Simulation summary

compound	symmetry	case	functional	remark	result
MnO₄	P2/m	spins alternating (100) planes	TM	doubtful: it includes the strain energy of another functional's geometry	E − EFM (FM-initialized reference) 174.6 meV per Mn atom
Y₃GaO	Pm3̄m	-	r2SCAN	without LO-TO splitting	top zone-centre optical mode 432 cm^-1
LiZrRhGe	F4̄3m	-	LDA	-	elastic stiffness constant C44 102.9 GPa; Hill-averaged Poisson ratio 0.299; vL (polycrystal) 5.726 km s⁻¹; transverse acoustic velocity vT in polycrystalline form 3.066 km s⁻¹; Debye temperature (elastic) 417.9 K
LaMnPtGe₂	I4̄m2	-3% biaxial strain in the (001) plane	LDA	-	calculated band-gap energy 0.00 eV
MgAuCl₃	R3̄	-	B3LYP	-	calculated band-gap energy 4.02 eV
Ge₇Si	P4̄m2	+2% uniaxial strain along [100]	r2SCAN	-	c lattice constant 11.17 Å; crystallographic density Dx 4.904 g/cc; average nearest-neighbor distance 2.441 Å; minimum first-shell distance around Si 2.415 Å; longest Si–neighbour distance in the first coordination sphere 2.436 Å; mean transverse normal strain -0.306 %
VPd₂	Immm	-2% biaxial strain in the (010) plane	PBEsol	-	density of states within about 0.2 eV of the Fermi energy 0.773 states/eV per atom; mean carrier speed at the Fermi energy 4.343 10⁵ m/s; E_strain 8.045 meV atom⁻¹; average in-plane stress (tensile positive) -5.125 GPa
Pb₃Sn₂Se₂Te₃	C2/m	-	LDA	-	E_form -0.37 eV per atom
SiS	Cmc2₁	+2.25% uniaxial strain along [100]	r2SCAN+D3(BJ)	-	E_strain 5.761 meV atom⁻¹; uniaxial normal stress (compression negative) 3.690 GPa
Fe₃Co₄Sn₂	P3̄m1	-	PET-OMat-S (machine-learned potential)	-	E_form 0.01 eV per atom
Mg₂Pb₂P₃As	C2	-	HSE06	-	⟨d⟩ from the Pb site to its 4 NNs 2.627 Å
Ti₅C₂N₃	Immm	-	SevenNet-0 (machine-learned potential)	-	E_form -1.47 eV per atom
Ni2AuZn	P4/mmm	-	r2SCAN	-	density of states within about 0.2 eV of the Fermi energy 0.762 states/eV per atom; mean carrier speed at the Fermi energy 3.098 10⁵ m/s; spin polarization near EF -70.03 %; isotropic shear modulus μ (Hill approximation) 67.55 GPa; VRH-averaged elastic modulus E 179.9 GPa; elastic stiffness constant C11 234.9 GPa
FeNi₇	P6̄m2	-	HISS	-	density of states within about 0.2 eV of the Fermi energy 0.236 states/eV per atom; spin polarization near EF -0.43 %; highest spin magnetic moment among all atomic sites 3.454 Bohr magnetons
AgMnO₂	P1̄	-	TASK	-	total magnetic moment per atom 0.00 μB/atom
AgScTeS	I2₁2₁2₁	-	PBEsol	-	E_form -0.83 eV per atom